Computed values

ordered Mg0.75Zn0.25O [P3m1, trigonal] ((11-20)-plane biaxial strain: +3%, cell clamped out of plane) was studied in PBE, where its directionally averaged hole effective mass (harmonic mean) equals 0.976 m_e.

Within PBEsol, hexagonal ZrRuP is found to have a DOS within ~0.2 eV of E_F of 0.627 states/eV per atom.